DFT results

Compound & Symmetry & System & Theory & Remark & Result \\
\hline
bare Ir(111) substrate & - & ordered monolayer of the carboxylic acid C13H26O2 (R-COOH → RCOO* + ½ H2, R = dodecyl), packing density 5.24 molecules/nm², 1 per supercell & optB88-vdW on rev-vdW-DF2 geometries & this kind of calculation missed its lab check; such changes were mostly too negative; noisy by about 0.05 eV & coating-induced work function change -2.32 eV \\
SiC (silicon carbide) & P6$_{3}$mc, no. 186 & sodium interstitial at the 90-degree Si-core basal-plane Shockley partial, 4H polytype, Burgers vector 1/3⟨1-100⟩, line along ⟨11-20⟩, glide plane (0001), core structure: glide set, with the single-period reconstruction, one defect per 12.3 Å of line & r²SCAN & - & d$_{min}$(Na–X) in bulk, X = any neighboring atom, charge state +1 2.09 Å; Löwdin partial charge of Na in the bulk for the +1 charge state 0.82 e \\
(100) silicon with a 2×1 dimer reconstruction and every dimer atom singly Cl-terminated & - & etch step Cl2(g) → Cl (on the site's neighbour Si) + Cl (on the site's own Si), with the surface's Si-Si parted (the first reaction of Cl2 near the Si-Si back bond of (*O)(*Si)(*SiCl)SiCl; O inserted in one of its back bonds), lateral cell size: 1.18 nm² & HSE06-D3(BJ)//r²SCAN+rVV10 with a ωB97M-V cluster correction & not checked against measurements & ΔE$_{ads}$ prior to reaction (< 0 when bound) -0.18 eV; ΔE (separated reactants → product) -2.47 eV \\
bare C54-TiSi2(001) & - & surface Ti atom (bonded to 8 Si, and to Se of the adsorbate; level with the adsorbate-free surface's top heavy atom) beside intact adsorbed H2Se, coverage 0.64 per nm² & r²SCAN+rVV10 & the thin slab distorts; the surface is metastable, as it has a lower form; at best metastable, as a reacted form is lower & length of the shortest titanium–silicon bond 2.55 Å; length of the longest titanium–silicon bond 2.89 Å; bond length between surface Ti and adsorbate Se 2.72 Å \\
amorphous In-Ga-O with In:Ga = 1:2 & - & O atom (bonded to 1 In and 3 Ga at 1.94 to 2.23 Å), undefected host, quenched structure no. 3 & r²SCAN with semicore states & such values missed their lab check; a learned potential made the glass & ¹⁷O quadrupolar coupling constant C_Q 1.46 MHz \\
a-HfO$_{2}$/a-In$_{3}$GaZn$_{2}$O$_{8}$ stack & - & O atom (bonded to 1 H at 0.99 Å, 1 Zn at 2.13 Å, 1 Hf at 2.20 Å and 1 In at 2.37 Å; bonded to the added H; 0.6 Å into the amorphous In3GaZn2O8 from the interface) at an O vacancy with added H (charge +3; 1.1 Å into the amorphous In3GaZn2O8 from the interface) in a stack & r²SCAN ΔSCF on HSE06 geometries & atoms' shifts narrowly missed their lab check; one small model of the interface; includes a wider rearrangement of the stack; atoms move off their sites; the passivant doesn't stay bonded at the defect & O 1s core-level shift with respect to the mean binding energy in the interior of a-In$_{3}$GaZn$_{2}$O$_{8}$ without the defect 1.95 eV \\
elementary step CNH* → CN* + H* on D0₂₃-type ZrAl$_{3}$(110) with Al termination & - & - & rev-vdW-DF2 & not checked against measurements & reaction energy E$_{rxn}$, non-interacting separate adsorbates -0.28 eV \\
N vacancy in the near-interface region of Si$_{3}$N$_{4}$ on polar-face GaN & - & Si$_{3}$N$_{4}$/GaN interface #2 (N-polar, (000$\bar{1}$)), 3.7 Å on the amorphous Si$_{3}$N$_{4}$ side, bonded to 3 Si, E$_{F}$ at the valence-band top of GaN, N$_{2}$ molecules as reference & HISS & one site in one model; not checked against measurements & E$_{f}$ (q = +1) 0.14 eV \\
TiC (titanium monocarbide) & Fm$\bar{3}$m, no. 225 & cleavage fracture on (211) planes, cleavage plane bisecting an atomic layer, C and Ti terminations on the two sides & r²SCAN+rVV10 on r²SCAN geometries & not checked against measurements; r2SCAN probably overstates the clean faces' magnetism; this cut was chosen for its relaxed work, and a flat one may break fewer bonds & ideal work of separation W$_{sep}$ to create two unrelaxed surfaces 10.87 J/m2; maximum traction under rigid separation (estimated at the r2SCAN peak-traction opening) 65.4 GPa \\
amorphous In-Ga oxide (In:Ga = 2:1) & - & O atom (neighbours Ga at 1.84 Å (which has 5 O), In at 2.09 Å (4 O), In at 2.17 Å (5 O); 2.44 Å from the defect) at an O vacancy holding two H (charge 0; as two H on metals; the missing O was bonded to 2 In and 1 Ga; nearest metals Ga at 1.9 Å, In at 2.0 Å, In at 2.1 Å, In at 3.4 Å and In at 3.8 Å) & HSE06 ΔSCF on r²SCAN geometries & not checked against measurements; a learned potential made the glass; the structure isn't a minimum in HSE06; includes a lasting rearrangement of the glass & core-electron binding energy shift ΔCEBE of O 1s from the O mean in the defect-free film -0.19 eV \\
diamond (Fd-3m) with Ga_C defects at a concentration of 2.8×10²¹ cm⁻³ (site fraction 1.56%) & - & neutral dopants in a periodic supercell, undoped r2SCAN lattice parameters, without SOC & LAK on r²SCAN geometries & not checked against measurements; its carriers are neither clearly free nor bound & dopant-induced shift of the lowest split conduction-band-edge level in the minority spin channel 0.059 eV; spectral weight of the lowest level of the split conduction band edge (minority spin) 56 %; energy of the second-lowest minority-spin CBM-derived level relative to the undoped CBM 0.119 eV; spectral weight of the second-lowest minority-spin level derived from the conduction-band edge 36 % \\
argutite (germanium oxide) & - & Ir atom occupying a Ge lattice site, charge 0, spin 1/2, about D2h symmetry, nucleus: O with 3 Ge at 1.88 to 1.91 Å, 3.93 Å from the atom with the most spin, mean of 8 alike & PBEsol on HSE06 geometries & - & ¹⁷O A$_{iso}$ -1.02 MHz; ¹⁷O dipolar hyperfine coupling T (A∥ = a$_{iso}$ + 2T) -0.65 MHz; ¹⁷O C$_{Q}$ 7.77 MHz; ∫(ρ↑ − ρ↓) dV over the atom's Voronoi cell 0.003 electrons \\
a shorted capacitor of polar (Pca21) Hf0.5Zr0.5O2 (111) between Rh(111) electrodes & - & 10 cation planes thick, ordered alloy, fcc Rh strained to fit the film, abrupt single-domain model, polarization counted from cubic fluorite & r²SCAN+rVV10 & not checked against measurements & normalized out-of-plane polarization P/P$_{bulk}$ in the middle of the film 103 % \\
alpha-quartz SiO2 & P3221 & S on O's site next to Sn on Si's site, net spin 1 μB at charge +3 and 0 μB at charge +2, in a metastable form at charge +2 & DD-r²SCAN & it has rearranged away from the named sites; one charge is never the lowest (negative U); an unsure charge correction; such values missed their lab check & classical (Franck-Condon) emission energy for radiative electron capture at charge +3 5.70 eV; vertical absorption energy for exciting an electron from the defect at charge +2 to the conduction band 8.96 eV; vertical photoluminescence energy for hole capture at charge +2 1.62 eV; E$_{abs}$ for hole photoemission to the valence band from q = +3 (vertical) 4.88 eV \\
amorphous InGaZnO_x (In/Ga/Zn molar ratio 3/2/1) & - & O atom (bonded to 3 In and 1 Zn at 2.02 to 2.26 Å), undefected host, quenched structure no. 7 & r²SCAN with semicore states & such values missed their lab check; a learned potential made the glass & ¹⁷O quadrupolar coupling constant C_Q 2.69 MHz \\
cubic diamond (carbon) & - & substitutional Ni atom, charge -2, spin 1, about C3v symmetry, nucleus: C with 3 C at 1.48 Å and 1 Ni at 1.77 Å, 1.77 Å from the atom with the most spin & r²SCAN on HSE06 geometries & - & ∫(ρ↑ − ρ↓) dV over the atom's Voronoi cell 0.015 electrons \\
amorphous InGaZnO_x (In/Ga/Zn molar ratio 2/1/2) & - & Zn atom (bonded to 4 O; to 5 O without the defect; 3.17 Å from the defect) at an O vacancy (charge +2; the missing O was bonded to 3 In; nearest metals In at 2.3 Å, In at 2.4 Å, In at 2.5 Å, Zn at 3.2 Å and In at 3.4 Å) & r²SCAN & not checked against measurements; a learned potential made the glass; includes a lasting rearrangement of the glass; without the cell's charged background, about 0.2 eV higher per unit of positive charge; with the core hole its sign may differ & initial-state ΔBE(Zn 1s) vs. the Zn mean in the defect-free film 0.03 eV; initial-state Zn 1s core-level binding energy shift relative to the same atom in the defect-free structure 0.29 eV \\
ferroelectric orthorhombic hafnium dioxide & - & H–Zr defect pair (H$_{\mathrm{i}}$–Zr$_{\mathrm{Hf}}$), charge -1, C1 symmetry, local vibrational mode: the 3rd highest of 3 & r²SCAN & - & fraction of the mode's kinetic energy localized on the defect's H atom 0.89; normalized kinetic energy distribution (KED) weight in the mode for a neighboring O atom 2.13 Å away from the defect's H 0.04; normalized kinetic energy distribution (KED) weight in the mode for a neighboring O atom 2.29 Å away from the defect's H 0.03 \\
the aqueous cleavage of the Ge-Ge bond of Ge(GeH3)2(OH)-GeH3 (a cluster model of germanium) by F⁻ with NH4⁺ & - & 3 further explicit waters, etchant at 1 mol/L, its parts already together, direct path with no adduct & LC-ωPBE-D3(BJ)/SMD//B3LYP-D4 & this method missed its lab check; no saddle was found, so a constrained structure stands in for it & free energy ΔG at 25 °C of the first activated complex, in which Ge-F forms as Ge-Ge breaks, taking the separated reactants as zero 137.2 kJ/mol \\
GaN (gallium(III) nitride) & - & Ca–B defect pair (Ca$_{\mathrm{Ga}}$–B$_{\mathrm{Ga}}$), net spin moment: 1 μB for charge 0, 0 μB for charge -1 & HSE06 + one-dimensional multiphonon theory & from an extrapolated curve; near or past the s-wave limit, so it only shows fast capture; such values missed their lab check badly, and real capture can be far faster & direct multiphonon hole capture cross-section at 300 K, charge state -1 1.3e-13 cm²; direct multiphonon hole capture cross-section at 150 K, charge state -1 1.9e-13 cm²; direct multiphonon hole capture cross-section at 450 K, charge state -1 1.2e-13 cm²; direct multiphonon rate coefficient for hole capture at T = 300 K into the defect with initial charge q = -1 1.4e-06 cm³/s; apparent activation energy E$_{σ}$ for hole capture at charge -1, from the cross-section near 300 K -0.01 eV \\
a-Al$_{2}$O$_{3}$/a-SiO$_{2}$ stack & - & Al atom (bonded to 4 O at 1.75 to 1.84 Å; 3.0 Å from the defect's centre; 5.4 Å into the amorphous Al2O3 from the interface) at an O vacancy (charge +2; 5.2 Å into the amorphous Al2O3 from the interface) in a stack & r²SCAN ΔSCF on HSE06 geometries & atoms' shifts narrowly missed their lab check; one small model of the interface; includes a wider rearrangement of the stack; the frozen core made Al's shifts 12% off in test molecules & Al 2p core-level shift with respect to the mean binding energy in the interior of a-Al$_{2}$O$_{3}$ without the defect 0.87 eV \\
(1$\bar{1}$02)-oriented α-phase Al$_{2}$O$_{3}$ (initially adsorbate-free) with 2 F substituted per O removed, at 8.2 O removed per nm² & - & removal of one surface atom as AlF3(g), in-plane supercell area: 1.22 nm2 & rev-vdW-DF2//r²SCAN+rVV10 & not checked against measurements; a rebuilt layer, which a real surface needn't reach; an upper bound & E$_{rem}$, lowest value among the sites found, any ligands sourced from the surface 3.46 eV \\
lone Ge ad-atom on Zr(0001) & - & - & transition-state theory on PBEsol & the same calculation in r2SCAN+rVV10 missed its lab check on barriers & k$_{hop}$ per path along the easiest direction (T = 25 °C) 2.1e+10 s⁻¹; k$_{hop}$ per path along the easiest direction (T = 100 °C) 5.9e+10 s⁻¹ \\
hafnon (hafnium orthosilicate) & - & Fe atom occupying a Hf lattice site, charge -1, spin 5/2, about D2d symmetry, nucleus: Fe with 8 O at 2.07 to 2.32 Å, part of the defect and with the most spin & HSE06 & transition-metal guests' couplings missed their lab check; the orbital term is left out, and may be large & isotropic ⁵⁷Fe hyperfine coupling constant A$_{iso}$ -22.2 MHz; iron-57 axial hyperfine constant (A∥ − A$_{iso}$)/2 -0.17 MHz \\
amorphous InGaZnO$_{4}$ generated with a cooling rate of 3 K/ps & - & O atom (bonded to 1 In, 1 Ga and 1 Zn; 2.36 Å from the defect) at interstitial H (charge -1; as H on metal; nearest metals Zn at 1.6 Å, Ga at 1.7 Å, Zn at 3.0 Å, Ga at 3.2 Å and In at 3.3 Å) & r²SCAN & such values missed their lab check; a learned potential made the glass; usually not the lowest form at this charge & ¹⁷O quadrupolar coupling constant C_Q 3.72 MHz; quadrupolar asymmetry parameter η$_{Q}$ 0.76 \\
surface-fluorinated β-Ga$_{2}$O$_{3}$(010), 11.6 F nm⁻² & - & ligand transfer F* + Al(C2H5)3 → C2H5* + AlF(C2H5)2, which hands C2H5 to a top Ga atom (originally bonded to 3 F and 2 O), in-plane supercell area: 1.37 nm2 & ωB97M-V//r²SCAN+rVV10 & r2SCAN+rVV10 missed its lab check on barriers; a more strongly bound state lies off this path; the saddle may be that of another motion; the surface is metastable, as it has a lower form & overall barrier including desorption (largest rise from any state to a later one) 1.88 eV \\
gas-phase proton-transfer reaction MoCl$_{4}$ + H$_{2}$O$_{2}$ → Mo(OOH)Cl$_{3}$ + HCl & - & - & ωB97X-D3(BJ) & - & ΔS‡(298 K, 1 bar) from separated reactants on the triplet surface -165.3 J/(mol K); ZPE(TS) − ZPE(separated reactants) for the triplet channel -6.0 kJ/mol \\
amorphous In-Ga-Zn oxide (In:Ga:Zn = 1:2:1) & - & O atom (neighbours Ga at 1.78 Å (which has 4 O), Ga at 1.80 Å (4 O); 3.77 Å from the defect) at an O vacancy (charge 0; the missing O was bonded to 1 In and 2 Ga; nearest metals Ga at 1.4 Å, Ga at 1.5 Å, In at 3.3 Å, In at 3.4 Å and Ga at 3.5 Å) & HSE06 on r²SCAN geometries & such values missed their lab check; a learned potential made the glass; includes a lasting rearrangement of the glass & ¹⁷O quadrupolar coupling constant C_Q -7.72 MHz; quadrupolar asymmetry parameter η$_{Q}$ 0.22 \\
dissociation of Rh(CH$_{2}$CHCH$_{2}$)$_{3}$* into Rh(CH$_{2}$CHCH$_{2}$)$_{2}$* and CH$_{2}$CHCH$_{2}$* on the Rh(111) surface precovered with CH$_{2}$CHCH$_{2}$ at 3.2 nm⁻² & - & periodic surface cell of 1.57 square nanometres & r²SCAN+rVV10//rev-vdW-DF2 & the same calculation in rev-vdW-DF2 missed its lab check on clean surfaces' barriers; only an estimate, as no saddle converged; the slab's lower magnetic state isn't used & activation energy (E$_{a}$) relative to the adsorbed reactant state 0.73 eV; saddle-point energy with respect to the gaseous reactant 0.21 eV \\
one Cl atom on free-standing monolayer h-BN with a six-atom pore (one ring) whose 6 edge atoms are each terminated by one H & - & - & r²SCAN+rVV10 & barely checked against measurements & E$_{ads}$ at the preferred site (vs. isolated atom, > 0 if bound) 0.76 eV; E$_{ads}$(½ Cl$_{2}$) at the deepest site 0.53 eV; deepest-site energy referenced to an adatom on the defect-free sheet -0.12 eV \\
gas-phase oxidative addition of N2H4 to RuCl4 to form Ru(NH2)2Cl4 & - & - & transition-state theory with Eckart tunneling on ωB97M-V//ωB97X-D3(BJ) & this method missed its lab check on rates; a ground state's spin is unsure; spin-contaminated; needs a change of spin, so may be far slower; may be far slower at low pressure; the pair may be trapped as a complex & common logarithm of the limiting high-pressure second-order rate constant in cm³/(molecule·s) at 100 °C via the triplet pathway -23.2; common logarithm of the limiting high-pressure second-order rate constant in cm³/(molecule·s) at 200 °C via the triplet pathway -21.1; common logarithm of the limiting high-pressure second-order rate constant in cm³/(molecule·s) at 300 °C via the triplet pathway -19.7; common logarithm of the limiting high-pressure second-order rate constant in cm³/(molecule·s) at 400 °C via the triplet pathway -18.6 \\
InS/SnSe$_{2}$ bilayer with InS in the GaSe structure on top, parallel, AbC AbbA stacking & - & registry given bottom first, anions in caps, strained to a shared lattice constant a & optB86b-vdW & not checked against measurements & potential step (top vacuum minus bottom vacuum) 8.6 mV; interlayer C-mode frequency (rigid-layer approximation) 16.1 cm^-1; interlayer breathing frequency ω$_{LB}$ in the rigid-layer model 25.8 cm^-1 \\